First-principles data

When gaseous RhCl(PF3)2 (name: chlorobis(trifluorophosphine)rhodium) is calculated with ωB97M-V without VV10//ωB97X-D3(BJ), the permanent dipole moment (PDM) is 2.79 D.
When a freestanding (101)-oriented rutile TiO₂ (P42/mnm) film 3 cation layers thick (clean surface) is calculated with HSE06 on r2SCAN+rVV10 geometries (remark: this method missed its lab check; the k-mesh can miss a band edge), the bulk-referenced ionization potential (average of the two surfaces) is 7.59 eV.
We ran RPBE//rev-vdW-DF2 on surface decomposition of CO₂* to CO* + O* on the Si termination of NiSi₂(111) (remark: not checked against measurements) and found that its reaction energy E_rxn, non-interacting separate adsorbates is 0.30 eV.
When Zn on the Zr site (Zn(Zr)) in monoclinic ZrO₂ (space group P2₁/c, monoclinic) (net charge -2 e) is calculated with r²SCAN, the 7th shortest Zn–O interatomic distance is 2.54 Å and the Zn–O stretching force constant for the 7th nearest O atom is -1.2 eV/Å².
We ran LAK on r2SCAN geometries on a Ga atom (neighbours O at 1.85, 1.85, 1.87 and 1.87 Å; nearest metal Ga at 3.03 Å; 3.84 Å from the defect) at interstitial H (charge +1; as a hydroxyl; nearest metals Zn at 2.2 Å, Zn at 2.4 Å, In at 2.5 Å, Ga at 2.7 Å and Ga at 2.8 Å) in InGaZnO₄ in the amorphous state (remark: such values missed their lab check; a learned potential made the glass) and found that its ⁷¹Ga C_Q is 14.4 MHz and its electric-field-gradient (EFG) asymmetry η is 0.78.
We ran LAK on r2SCAN geometries on an O atom (bonded to 3 Ga; 3.73 Å from the defect) at interstitial H (charge +1; as a hydroxyl; nearest metals Ga at 2.5 Å, Ga at 2.5 Å, Zn at 2.5 Å, Zn at 2.5 Å and Ga at 2.6 Å) in a-GaZnO (Ga:Zn = 5:1) (remark: such values missed their lab check; a learned potential made the glass; includes a lasting rearrangement of the glass) and found that its ¹⁷O QCC (C_Q) is 4.92 MHz.
We ran r2SCAN+rVV10 on an N atom (in C12H33N4Zr; bonded to 2 C and Zr; one of 3 alike) of reacted Zr(NEtMe)4 (turned into C12H33N4Zr (with H from the slab, on O)) on (0001)-oriented crystalline SiO₂ (α-quartz) with 9.7 geminal surface hydroxyls per nm² (adsorbate coverage of 0.70 per nm²) (remark: other products may be lower) and found that its shortest N–C bond length is 1.45 Å, its N-C bond length (max) is 1.46 Å, its bond distance R(N–Zr) is 2.05 Å and its height along the surface normal, measured from the adsorbate-free slab's topmost heavy atom is 2.7 Å.
We ran one-shot HSE06 on r2SCAN+rVV10 orbitals and geometries on a free-standing (100) film of 6 cation layers cut from body-centred tetragonal (P42/mnm) GaN (2×1 slab supercell, top and bottom each binding 2 HF per 35 Å² cell, (hkl) in the 5.5 × 5.5 × 3.2 Å setting) (remark: this method missed its lab check; sensitive to the arrangement of H; the k-mesh can miss a band edge) and found that its bulk-referenced ionization potential (average of the two surfaces) is 8.63 eV.
When the reaction Rh(acac)(cod)* → Rh(CH3C(O)CHC(CH2)O)(cod)* + H* on Rh(111) precovered with 0.6 acac per nm² (1.57 nm² cell, acac: acetylacetonate, cod: 1,5-cyclooctadiene) is calculated with rev-vdW-DF2 (remark: this method missed its lab check on clean surfaces' barriers; any barrier to entering the layer is left out), the apparent activation barrier, referenced to the gas-phase reactant is -2.20 eV.
We ran r2SCAN ΔSCF on HSE06 geometries on an O atom (bonded to 3 Hf at 2.05 to 2.10 Å; 1.5 Å into the amorphous HfO2 from the interface) in a stack of bilayer of a-La₂O₃ on top of a-HfO₂ (remark: atoms' shifts narrowly missed their lab check; one small model of the interface; includes this model's interface dipole) and found that its O 1s CLS vs. mean BE inside a-La₂O₃ is 1.23 eV.
We ran transition-state theory on HSE06-D3(BJ)//r2SCAN+rVV10 with a ωB97M-V cluster correction on the etch step (*Ge)GeI3 → *GeI + GeI2(g) (GeI2 leaving) on Ge(111) surface with each topmost Ge atom bonded to one H atom (1.25 nm² surface cell) (remark: r2SCAN+rVV10 missed its lab check on barriers) and found that its log₁₀ k at 25 °C (barrier crossing, k in s⁻¹) is -5.5, its log₁₀ k at 250 °C (barrier crossing, k in s⁻¹) is 2.4 and its log₁₀ k at 600 °C (barrier crossing, k in s⁻¹) is 6.5.
When a C atom (in C3H7AlO; bonded to H, O and 2 C) of the adsorbed product of the step O-H* + O-AlMe(OiPr)* → (O)2Al(OiPr)* + CH4 (earlier: AlMe2(OiPr) monomer binds at O-H and loses Me as CH4) on hydroxylated α-Al2O3(0001), with 15.3 bridging OH per nm² (coverage 0.73 per nm²) is calculated with r2SCAN ΔSCF on r2SCAN+rVV10 geometries (remark: not checked against measurements; the product may have lower forms), the chemical shift of the C 1s binding energy against C with H, O and 2 C neighbours in a free dimethylaluminium isopropoxide (DMAI) molecule is -1.16 eV, the initial-state part of the C 1s shift (relative to C bonded to H, O and 2 C in gaseous AlMe2(OiPr)) is -0.55 eV and the final-state (screening) part of the C 1s shift (relative to C bonded to H, O and 2 C in gaseous AlMe2(OiPr)) is -0.61 eV.